Fe₂Rh₅Ge(041) (space group Pbam) by DFT-r2SCAN -> work function Φ 4.80 eV
TlNi2S2 (space group I4/mmm) by DFT-PBEsol -> formation enthalpy -0.37 eV atom⁻¹
CuBC4N4 (space group P-43m) by DFT-r2SCAN -> formation enthalpy 0.21 eV atom⁻¹
KCuPO₄·H₂O (space group P2₁/c) by r2SCAN+U (remark: the magnetic order is undecided) -> total magnetic moment per atom 0.00 μB per atom
ZnInAsS (space group R3m) by r2SCAN+rVV10 -> atomic volume 24.0 Å3/atom
Ba₃Sc₂O₅Te (space group P4/mmm) by DFT-r2SCAN -> total magnetic moment per atom 0.00 μB per atom
CeRh₂B₂C (space group I4/mmm) by DFT-r2SCAN -> bulk modulus K 206 GPa
Hf2ZrN4 (space group Cmcm), (023) surface by r2SCAN+rVV10 -> surface formation energy 2.02 J/m²
Sc₆FeAs₂ (space group P6̄2m) by DFT-PBEsol -> total magnetic moment per atom 0.00 μB per atom
ordered Cd₀.₅Zn₀.₅SiAs₂ (space group I4̄) by DFT-r2SCAN -> formation enthalpy -0.23 eV atom⁻¹
CuZn₂GaTe₄ (space group I4̄2m) by a learned potential, at 300 K with vibrations, on a structure that the potential relaxed and DFT didn't -> finite-temperature volume V at 300 K (MLIP, vibrations included) 27.73 Å3/atom
G-phase Zr₆Co₇Al₁₆ by DFT-r2SCAN -> crystallographic density Dx 5.34 g/cm^3, energy above the convex hull of competing phases 4 meV per atom, cohesive energy of the solid 4.87 eV atom⁻¹, density of states at the Fermi level 0.46 per eV per atom